Formula, Space group, Theory, Formation enthalpy [eV per atom]
Sn3Se4, "C2/m, #12", PBEsol, -0.4
TiRuSi, "P-62m, #189", r2SCAN, -0.9